First-principles data

We ran r2SCAN on sulfur incorporated on the oxygen sublattice adjacent to beryllium incorporated on the gallium sublattice in β-gallia (C2/m, #12) (q = -1, sites: Ga (4 O at 1.84–1.87 Å) and O (3 Ga at 1.84–1.94 Å)) (remark: such values missed their lab check) and found that its initial-state contribution to the O 1s XPS binding-energy shift from the pristine crystal, averaged over 3 atoms 2.1 Å from the defect centre is -0.85 eV, its initial-state contribution to the O 1s XPS binding-energy shift from the pristine crystal, averaged over 2 atoms 3.0 Å from the defect centre is -0.46 eV, its initial-state O 1s core-level binding energy shift relative to the pristine crystal for an atom 3.8 Å from the defect center is -0.35 eV and its initial-state contribution to the O 1s XPS binding-energy shift from the pristine crystal, averaged over 2 atoms 3.9 Å from the defect centre is -0.41 eV.
We ran r2SCAN on Au on Si's site next to interstitial Mn in diamond cubic Si (Fd-3m) (in its lowest form at each charge) and found that its minimum principal component of the elastic dipole tensor, charge state -1, Fermi level at the valence band maximum (positive for expansion) is 5.8 eV, its elastic dipole tensor, middle principal component, q = -1, EF at VBM, positive if the defect expands the lattice is 5.8 eV and its highest elastic dipole principal value for the defect with charge -1, Fermi level at the top of the valence band (expansion positive) is 7.3 eV.
When an O atom (bonded to 2 In and 1 Ga; 3.29 Å from the defect) at an O vacancy holding two H (charge +2; as one H on metal and a hydroxyl; the missing O was bonded to 2 In and 1 Ga; nearest metals Ga at 1.9 Å, In at 2.2 Å, In at 2.2 Å, In at 3.4 Å and In at 3.7 Å) in amorphous ternary oxide containing indium and gallium in a mole ratio of 2 to 1 is calculated with r2SCAN (remark: not checked against measurements; a learned potential made the glass; without the cell's charged background, about 0.2 eV higher per unit of positive charge; with the core hole its sign may differ), the initial-state O 1s core-level shift (CLS) from the mean O binding energy in the defect-free film is -0.04 eV and the defect-induced initial-state shift in the O 1s binding energy of the same atom is 0.11 eV.
We ran PBEsol ΔSCF on r²SCAN+rVV10 geometries on a Cl atom (bonded to 3 Pd of the surface) of reacted ClF3 (split into Cl (on Pd) and 3 × F (on Pd)) on clean Pd(111) surface (adsorbate coverage of 0.95 per nm²) (remark: not checked against measurements; other products may be lower) and found that its Cl 2p3/2 BE shift from Cl with 3 bonded F neighbors in ClF3 vapor (WF of the adsorbate-free surface added) is -9.03 eV.
When the reaction H2* → 2 H* on Al-terminated γ-TiAl(110) precovered with 11.0 Cl per nm² (slab area 1.37 × 10⁻¹⁴ cm² per cell) is calculated with harmonic transition-state theory on r²SCAN+rVV10//rev-vdW-DF2 (remark: the same calculation in rev-vdW-DF2 missed its lab check on clean surfaces' barriers; the surface itself rearranges; the layer rearranges into a lower form than its reference; the layer has a lower arrangement that the search missed; the barrier may be too high, as the path starts above the reactants' lowest state; counts from the reactant's rearranged layer; the top may be too high, as its layer is in a higher form than the reactant's; may include a further rebuilding of the surface; the layer is metastable; the saddle is mainly another motion than the bond's breaking; the slab's lower magnetic state isn't used), the base-10 logarithm of the forward reaction rate constant in s⁻¹ at 200 °C is -6.5, the base-10 logarithm of the forward reaction rate constant in s⁻¹ at 300 °C is -3.6 and the base-10 logarithm of the forward reaction rate constant in s⁻¹ at 400 °C is -1.5.
When an Al atom (bonded to 1 H at 1.70 Å and 4 As at 2.44 to 2.76 Å; bonded to the added H; 3.9 Å into the Al0.25Ga0.75As from the interface) at interstitial H (charge -1; 4.8 Å into the Al0.25Ga0.75As from the interface) in a stack of coherent epitaxial film of Al0.25Ga0.75As on the (001) surface of GaAs is calculated with HSE06 ΔSCF (remark: atoms' shifts narrowly missed their lab check; one small model of the interface; the alloy is an ordered stand-in; the frozen core made Al's shifts 12% off in test molecules), the Al 2p core-level shift relative to the same atom in the defect-free structure is -0.74 eV.
We ran r²SCAN+rVV10 on antipolar orthorhombic Pbca Hf0.5Zr0.5O2 with cation fractions of 6.25% yttrium and 6.25% tantalum (in-plane lattice fixed to the polar phase's (001) plane at 0% biaxial strain, most stable orientation of this phase, one Hf14Zr14Y2Ta2O64 special quasirandom structure) (remark: not checked against measurements) and found that its theoretical Eg (counting any defect levels) is 4.2 eV.
We ran LC-ωPBE-D3(BJ)/SMD//B3LYP-D4 on Sn–O bond cleavage in Sn(OH)3-OSn(OH)3 (SnO2 cluster model) by HO2⁻ in aqueous solution with the anion's O–O bond left intact (explicit solvation by 3 further H2O, 1 mol dm⁻³ etchant, mechanism in which the metal first coordinates the new ligand) (remark: this method missed its lab check; includes the metal's uptake of water; the metal may hold too few waters; forms with a further bridge, which can be much lower, were left out) and found that its relative Gibbs energy of the pre-reactive complex (25 °C, separated reactants as zero) is -121.5 kJ/mol, its Gibbs free energy change at 25 °C from the separated reactants to transition state 1 (Sn-O bond-forming step) is -114.6 kJ/mol, its relative Gibbs energy of intermediate 1 (bond intact, new group other than H2O on the metal center, 25 °C, separated reactants = 0) is -141.0 kJ/mol, its ΔG(IM2) relative to isolated reactants (bond unbroken, new metal-bound group other than H₂O, T = 25 °C) is -130.6 kJ/mol and its relative free energy of the product complex (PC) at 25 °C, with the sum of the isolated reactants set to zero is -100.2 kJ/mol.